At the r2SCAN+rVV10 level, the band of the bend of OH bonded to Al and Si (one mode per cell) at the reacting site after the step O-SiMe3* + Al2Me6 → O-Al2Me5* + SiMe4 (earlier: SiMe3(NMe2) binds at O-H and loses NMe2 as HNMe2) on α-cristobalite SiO2(101) with 4.9 single silanols per nm² (1.6 nm² cell) (remark: not checked against measurements; the product may have lower forms) shows an out-of-plane IR intensity per cell of 98 km/mol.